Simulation summary

## ZrO2(110) [#12], 9.0 Å thick film
r²SCAN results
γ_surf: 0.9 J/m2
lab value: ZrO2 (monoclinic, P21/c): mean surface energy = 1.9 J/m² (surface enthalpy, derived from experimental data)

## AlNbHf2(010) [#63], 9.9 Å thick film
HSEsol results
remark: doubtful: it includes the strain energy of another functional's geometry
γ_surf: 2.4 J/m2

## NaCs3Te4(010) [#71], 12.9 Å thick film
MACE-MPA-0 (machine-learned potential) results
γ_surf: 0.2 J/m2

## Cd4BeTe5(100) [#44], 6.7 Å thick film
PBEsol results
γ_surf: 0.3 J/m2